Calculated properties

| Formula | Symmetry | Functional | Result |
|---|---|---|---|
| PdTi3S6 | R-3, #148 | DFT-r2SCAN | stiffness coefficient c15 -6.2 GPa |
| V3C | Pmmn, #59 | DFT-r2SCAN | stiffness coefficient c11 407 GPa; stiffness coefficient c12 136 GPa; stiffness coefficient c13 143 GPa; stiffness coefficient c22 374 GPa; stiffness coefficient c23 122 GPa; stiffness coefficient c33 396 GPa |
| KMnO4 | Pnma, #62 | DFT-r2SCAN | stiffness coefficient c44 1.8 GPa; stiffness coefficient c55 13.4 GPa; stiffness coefficient c66 7.9 GPa |
| Ba3Zn8 | Immm | DFT-r2SCAN | stiffness coefficient c11 55.1 GPa; stiffness coefficient c12 19.3 GPa; stiffness coefficient c13 31.8 GPa; stiffness coefficient c22 62.6 GPa; stiffness coefficient c23 32.6 GPa; stiffness coefficient c33 52.9 GPa |
| C24H20BNa | I-42m, #121 | r2SCAN+rVV10 | stiffness coefficient c11 15.3 GPa; stiffness coefficient c12 8.8 GPa; stiffness coefficient c13 9.0 GPa; stiffness coefficient c33 19.4 GPa; stiffness coefficient c44 8.3 GPa; stiffness coefficient c66 5.6 GPa |
| SrZrSb | P4/nmm, #129 | r2SCAN+rVV10 | stiffness coefficient c11 99.9 GPa; stiffness coefficient c12 55.8 GPa; stiffness coefficient c13 27.4 GPa; stiffness coefficient c33 86.9 GPa; stiffness coefficient c44 31.1 GPa; stiffness coefficient c66 52.2 GPa |
| LaMg3Co | P21/m | DFT-r2SCAN | stiffness coefficient c44 12.8 GPa; stiffness coefficient c55 17.1 GPa; stiffness coefficient c66 29.8 GPa; stiffness coefficient c15 8.0 GPa; stiffness coefficient c25 -0.4 GPa; stiffness coefficient c35 -7.4 GPa |
| Gd6CoCl10 | P-1, #2 | r2SCAN+rVV10 | stiffness coefficient c44 8.7 GPa; stiffness coefficient c55 12.4 GPa; stiffness coefficient c66 11.8 GPa; stiffness coefficient c14 -0.4 GPa; stiffness coefficient c15 -2.1 GPa; stiffness coefficient c16 1.7 GPa |